Simulation summary

* HfTiTaN3 in P-3m1, P-3m1 ordered phase, 0% dissimilar pairs: MACE-MPA-0 (machine-learned potential) enthalpy of formation -1.51 eV/atom
* Pb3Mo2O7 in I4/mmm: r2SCAN meta-GGA enthalpy of formation -1.56 eV/atom
* Pd2GeSi in Pmc21, -2% uniaxial strain along [001]: DFT (PBEsol) cell parameter a 3.558 angstrom, b 6.161 angstrom, cell length c 5.508 angstrom, density 8.626 g/cc, ⟨dNN⟩ 2.441 angstrom, shortest Pd–neighbor distance in the first coordination shell 2.406 angstrom
* In2S3 in R-3m, -1.5% equibiaxial strain in (0001): HSE06@PBE calculated Eg^dir 1.693 eV [measured: unstrained In2S3 (β, I41/amd): smallest direct gap = 2.0 eV (300 K, optical)]